Formula & System & Functional & Remark & Estimated outward kinetic energy of the ejected W atom after a recoil of 11.1 eV [eV] & Estimated outward kinetic energy of the ejected W atom after a recoil of 14.34 eV [eV] \\
\hline
H-modified W(110) (1.2 H nm⁻² added to the bare surface) & recoil ejection of W from the surface, kick along the outward normal to W, 10 W-W and 1 W-H bonds to the surface, 1.10 Å below the highest atom, 0.85 nm² cell at 0 K & r2SCAN molecular dynamics & not checked against measurements; the free atom's calculated spin isn't the real one's & 0.44 & 3.82 \\